ωB97X-D3(BJ) predicts that gaseous RhCp(C2Me2) (name: (2-butyne)(cyclopentadienyl)rhodium) has a shortest center-to-ligand Rh-C distance of 1.926 Å, a longest Rh(center)–C(ligand) distance of 2.243 Å and a C2Me2-Rh-Cp angle of 180 degrees.
ωB97X-D3(BJ) predicts that gaseous Rh(CO)(CNMe)⁻ (singlet, anion of: carbonyl(methyl isocyanide)rhodium) has a shortest center-to-ligand Rh-C distance of 1.808 Å, a longest Rh(center)–C(ligand) distance of 1.837 Å and a θ(C–Rh–C) of 119 degrees.
ωB97X-D3(BJ) predicts that gaseous Rh(EtCp)⁺ (doublet, cation of: (ethylcyclopentadienyl)rhodium) has a shortest center-to-ligand Rh-C distance of 2.111 Å and a longest Rh(center)–C(ligand) distance of 2.207 Å.
ωB97X-D3(BJ) predicts that gaseous RhCp(PF3) (name: (cyclopentadienyl)(trifluorophosphine)rhodium) (remark: a ground state's spin is unsure) has a shortest center-to-ligand Rh-C distance of 2.103 Å, a longest Rh(center)–C(ligand) distance of 2.312 Å, a distance between the rhodium and phosphorus atoms of 2.111 Å and a Cp(centroid)–Rh–P angle of 135 degrees.
ωB97X-D3(BJ) gives gaseous Rh(MeCp)2⁺ (singlet, cation of: bis(methylcyclopentadienyl)rhodium) a shortest center-to-ligand Rh-C distance of 2.161 Å, a longest Rh(center)–C(ligand) distance of 2.177 Å and a MeCp-Rh-MeCp angle of 179 degrees.
ωB97X-D3(BJ) gives gaseous RhCp(thf) (name: (cyclopentadienyl)(tetrahydrofuran)rhodium) a shortest center-to-ligand Rh-C distance of 2.217 Å, a longest Rh(center)–C(ligand) distance of 2.338 Å, a distance between the rhodium and oxygen atoms of 2.236 Å and a Cp(centroid)–Rh–O angle of 147 degrees.
ωB97X-D3(BJ) predicts that gaseous Rh(MeCp)2 (name: bis(methylcyclopentadienyl)rhodium) has a shortest center-to-ligand Rh-C distance of 2.208 Å, a longest Rh(center)–C(ligand) distance of 2.286 Å and a MeCp-Rh-MeCp angle of 178 degrees.
ωB97X-D3(BJ) gives gaseous RhCp(SMe2)⁻ (doublet, anion of: (cyclopentadienyl)(dimethyl sulfide)rhodium) a shortest center-to-ligand Rh-C distance of 2.289 Å, a longest Rh(center)–C(ligand) distance of 2.383 Å, a distance between the rhodium and sulfur atoms of 2.154 Å and a Cp(centroid)–Rh–S angle of 159 degrees.
ωB97X-D3(BJ) predicts that gaseous Rh(CO)3(NO)⁺ (doublet, cation of: tricarbonyl(nitrosyl)rhodium) has a shortest center-to-ligand Rh-C distance of 1.919 Å, a longest Rh(center)–C(ligand) distance of 1.981 Å, a distance between the rhodium and nitrogen atoms of 2.059 Å, a smallest ∠(C–Rh–C) of 89 degrees, a max. bond angle C-Rh-C of 177 degrees and a minimum C-Rh-N angle of 91 degrees.
PBE0-D3(BJ) gives gaseous RhCp(CO)(PEt3) a minimum Rh-C distance from the central atom to a ligand of 1.808 Å, a longest Rh–C coordination distance at the Rh center of 2.301 Å, a Rh-P bond length (central atom to ligand) of 2.225 Å, a partial charge on the central Rh from IAO population analysis of 0.35 e and a q_Bader(Rh), central atom of 0.23 e.